Calculated properties

* BeAl2O4 (space group Fd-3m, No. 227): r2SCAN, harmonic lowest optical phonon at Γ (negative if imaginary) by r2SCAN 255 cm⁻¹, highest phonon at Γ without the LO shift by r2SCAN 756 cm⁻¹, lowest phonon among the waves that double the cell (negative if imaginary) by r2SCAN 190 cm⁻¹, most imaginary phonon (negative, or 0 if there is none) by r2SCAN 0 cm⁻¹, top of the phonon spectrum by r2SCAN 930 cm⁻¹, mean phonon frequency by r2SCAN 525 cm⁻¹
* Ti6Fe24AlSi17 (space group Immm, No. 71): r2SCAN, harmonic lowest optical phonon at Γ (negative if imaginary) by r2SCAN 154 cm⁻¹, highest phonon at Γ without the LO shift by r2SCAN 490 cm⁻¹, lowest phonon among the waves that double the cell (negative if imaginary) by r2SCAN 84 cm⁻¹, most imaginary phonon (negative, or 0 if there is none) by r2SCAN 0 cm⁻¹, top of the phonon spectrum by r2SCAN 505 cm⁻¹, mean phonon frequency by r2SCAN 308 cm⁻¹